Crystal; Symmetry; System; Method; Remark; Result; lab value
VMo4; Fmmm; -3% uniaxial strain along [100]; PBE; -; "maximum distance from Mo to its first-shell neighbors 3.183 Å; strain averaged over the two transverse directions 0.801 %"; -
Fe2PtNi; Pmmm; -; LDA; -; enthalpy of formation -0.07 eV atom⁻¹; -
GdCr4Ga2; P42/mnm; -; PBE+U; -; magnetic moment 1.08 Bohr magnetons per atom; -
fcc titanium; -; -; PET-OMat-S (machine-learned potential); -; compression modulus 86 GPa; Ti (hcp, P63/mmc): bulk modulus = 107 GPa (polycrystal)
Fe3MnNi4; P2/m, no. 10; (001) plane strained biaxially by +0.75%; MEAM (force field); -; mean atomic volume 11.7 Å³/atom; -
BaO6Sc2Zr; P4/mmm, no. 123; -; PBE0; -; calculated minimum direct band gap 3.391 eV; -
O9SnSr3Ti2; Cmmm, no. 65; -; PBEsol; -; "density 5.577 g/cm3; average nearest-neighbor distance 2.097 Å; a-axis lattice constant 5.579 Å; unit-cell edge length b 16.75 Å; unit cell dimension c 3.959 Å; average Sr-site bond length (12 nearest neighbors) 2.794 Å"; -
AsBiNbTa; Imm2, no. 44; -; PBE; -; mean atomic volume 20.4 Å³/atom; -
MoS2Se6W3; P3m1, no. 156; -; rev-vdW-DF2; -; calculated minimum direct band gap 0.624 eV; -
Sc4AlN5; Immm; +4.5% biaxial strain in the (001) plane; r2SCAN; -; "total energy per atom referenced to zero strain 64.33 meV/atom; direction-averaged in-plane stress σip (positive for tension) 19.76 GPa"; -
Bi2O6RuV; P4/mmm, no. 123; -; CHGNet 0.3.0 (machine-learned potential); without LO-TO splitting; highest phonon wavenumber at q = 0 (without LO–TO splitting) 707 cm^-1; -
ScNbSn4; I422; -1.5% biaxial strain in the (110) plane; MACE-MPA-0 (machine-learned potential); -; mean atomic volume 23.3 Å³/atom; -
GeO6Se2; P21/c, no. 14; -; r2SCAN; -; "a-axis lattice constant 5.077 Å; unit-cell edge length b 6.857 Å; unit cell dimension c 8.838 Å; density 4.257 g/cm3; average nearest-neighbor distance 1.740 Å; β angle of the conventional unit cell 124.1 deg"; density = 4.336 g/cm³ (α, monoclinic, single crystal, X-ray density from lattice parameters)
C2GeSi; C2/m; -; PBE+D3; -; mean atomic volume 11.3 Å³/atom; -
BaNiSnTe4; I-4, no. 82; -; PET-OMat-S (machine-learned potential); -; mean atomic volume 32.5 Å³/atom; -
HgInPt; P3m1, no. 156; P3m1-type order, 33% pairs of dissimilar atoms; PET-MAD-S 1.6 (machine-learned potential); -; total energy minus that of the P3m1 configuration in which 67% of pairs are unlike -15.02 meV/atom; -